TaNbW2Mo4 (P2/m, monoclinic) by PET-OMat-S (machine-learned potential) -> formation energy from the elements -0.07 eV per atom
HgGeSb2 (I-42d, tetragonal) by PET-OMat-S+D3(BJ) (machine-learned potential) -> formation energy from the elements 0.15 eV per atom
RhTeBr (C2/m, monoclinic) by rVV10 -> formation energy from the elements -0.55 eV per atom
MgHgZn2Te4 (I-42m, tetragonal) by DFT-PBEsol -> formation energy from the elements -0.43 eV per atom
U2OsAl3 (P63/mmc, hexagonal) by SevenNet-0 (machine-learned potential) -> formation energy from the elements -0.30 eV per atom
BaLaSi2 (Cmcm) by DFT-r2SCAN -> formation energy from the elements -0.67 eV per atom
ScNbSi (P4/nmm) by optB86b-vdW (remark: doubtful: it includes the strain energy of another functional's geometry) -> formation energy from the elements -0.65 eV per atom
BiSbV2O8 (I-4, tetragonal) by DFT-PBEsol -> formation energy from the elements -1.96 eV per atom
MgZn3SeTe3 (Cm, monoclinic) by BEEF-vdW (remark: doubtful: it includes the strain energy of another functional's geometry) -> formation energy from the elements -0.62 eV per atom
Nb2Fe (I4/mmm) by r²SCAN+rVV10 (remark: doubtful: it includes the strain energy of another functional's geometry) -> formation energy from the elements 0.07 eV per atom
Y4RuNi3 (P4/mmm, tetragonal) by DFT-r2SCAN -> formation energy from the elements -0.35 eV per atom
Sr2AcYO4I2 (Amm2, orthorhombic) by DFT-HSE06 -> formation energy from the elements -2.95 eV per atom
Ni5Si (Cmmm, orthorhombic) by DFT-r2SCAN (remark: doubtful) -> formation energy from the elements -0.26 eV per atom
Co5Ge3 (P63/mcm, hexagonal) by DFT-PBEsol -> formation energy from the elements -0.13 eV per atom
MgYPd2 (P4/mmm) by r²SCAN+D3(BJ) -> formation energy from the elements -0.80 eV per atom
TmAg2In (Fm-3m, cubic) by DFT-r2SCAN -> formation energy from the elements -0.29 eV per atom
CaYLuO4 (Cmc21, orthorhombic) by MACE-MPA-0 (machine-learned potential) -> formation energy from the elements -3.52 eV per atom
TiCu3Ag5 (Imm2, orthorhombic) by PET-OMat-S (machine-learned potential) -> formation energy from the elements 0.12 eV per atom
TiW2Al9 (Fmmm) by DFT-PBEsol -> formation energy from the elements -0.24 eV per atom
Ba2Sr2Ir2O9 (P-3m1, trigonal) by DFT-PBEsol -> formation energy from the elements -1.93 eV per atom
Ni3Cu2Ga (Cmmm, orthorhombic) by DFT-HSE06 (remark: doubtful: it includes the strain energy of another functional's geometry) -> formation energy from the elements -0.12 eV per atom
FeCoNi3Pt3 (C2/m) by DFT-PBEsol -> formation energy from the elements -0.10 eV per atom
SrCaAuAg (F-43m) by DFT-HSE06 (remark: doubtful: it includes the strain energy of another functional's geometry) -> formation energy from the elements -0.43 eV per atom
V10MnCuSi4 (I-42m, tetragonal) by PET-OMat-S (machine-learned potential) -> formation energy from the elements -0.40 eV per atom
Fe2Rh2Pt5 (Fmmm) by DFT-PBEsol -> formation energy from the elements -0.13 eV per atom
YCu2Zn (Pnma, orthorhombic) by MACE-MPA-0 (machine-learned potential) -> formation energy from the elements -0.28 eV per atom
ZrInSb2 (Amm2, orthorhombic) by DFT-PBEsol -> formation energy from the elements -0.39 eV per atom
RuCo2Ni (P4/mmm) by DFT-HSE06 -> formation energy from the elements -0.07 eV per atom
FeCo5Pd2 (P3m1, trigonal) by DFT-r2SCAN -> formation energy from the elements 0.05 eV per atom
Nb2WMoC4 (P3m1, trigonal) by r²SCAN+SOC (remark: doubtful: it includes the strain energy of another functional's geometry) -> formation energy from the elements -0.22 eV per atom
alpha-Ga2O3 (R-3c, rhombohedral) by r²SCAN+D3(BJ) (remark: doubtful: it includes the strain energy of another functional's geometry) -> formation energy from the elements -2.11 eV per atom; vs expt.: Ga2O3 (C2/m): formation enthalpy -255.8 kcal/mol (298 K, combustion)
Sc4HfN4 (R-3m, rhombohedral) by DFT-r2SCAN -> formation energy from the elements -1.92 eV per atom